First-principles data

Formula; Symmetry; Case; Theory; Remark; Result
β-Si3N4; P63/m; vacancy of Si next to interstitial O, charge -3, spin 1/2, about Cs symmetry; r²SCAN on HSE06 geometries; -; "N↑ − N↓ summed over all N atoms 0.39 electrons; N↑ − N↓ summed over all O atoms 0.57 electrons; N↑ − N↓ summed over all Si atoms 0.04 electrons"
sinoite (N₂OSi₂); -; V_O-V_O complex, charge -1, spin 1/2, about Cs symmetry; HSE06; -; "N↑ − N↓ summed over all N atoms 0.26 electrons; N↑ − N↓ summed over all O atoms 0.03 electrons; N↑ − N↓ summed over all Si atoms 0.72 electrons"
diamond cubic Si; Fd-3m; Sn on Si's site next to interstitial N, charge 0, spin 1/2, about Cs symmetry; HSE06; sensitive to the k-mesh; "N↑ − N↓ summed over all N atoms 0.01 electrons; N↑ − N↓ summed over all Si atoms 0.95 electrons; N↑ − N↓ summed over all Sn atoms 0.04 electrons"
rutile SnO2; P42/mnm; N on O's site next to a vacancy of O, charge +2, spin 1/2, about C2v symmetry; DD-PBE0 on HSE06 geometries; -; "N↑ − N↓ summed over all N atoms 0.94 electrons; N↑ − N↓ summed over all O atoms 0.09 electrons; N↑ − N↓ summed over all Sn atoms -0.03 electrons"